Computed values

Crystal & Case & Theory & Remark & Sb 3d5/2 core ionization energy (relative to the vacuum level of the surface with no adsorbate, calibrated using one experimental peak) [eV] \\
\hline
surface-hydroxylated (0001) α-Al2O3 (areal density of bridging OH = 15.3 nm⁻²) & Sb atom (in Cl2Sb; bonded to 2 Cl, and to O of the surface) of the adsorbed product of the step O-H* + SbCl3 → O-SbCl2* + HCl, coverage 0.73 per nm² & r2SCAN ΔSCF on r2SCAN+rVV10 geometries & its lab check passed, but had no case like this; its calibration, in a metal, may not carry over; the product may have lower forms; less sure, as electrons probably drifted into a level that the hole pulls down & 534.54 \\
hydroxylated α-cristobalite SiO2(101) (single silanols, 4.9 OH/nm²) & Sb atom (in C2H6NSb; bonded to N, and to O of the surface) of the adsorbed product of the step O-Sb(NMe2)2* + H → O-Sb(NMe2)* + HNMe2 (earlier: Sb(NMe2)3 binds at O-H and loses NMe2 as HNMe2), coverage 0.61 per nm² & HSE06 ΔSCF on r2SCAN+rVV10 geometries & its lab check passed, but had no case like this; its calibration, in a metal, may not carry over; the product may have lower forms; less sure, as electrons probably drifted into a level that the hole pulls down; about the mean of a spin-split line & 535.19 \\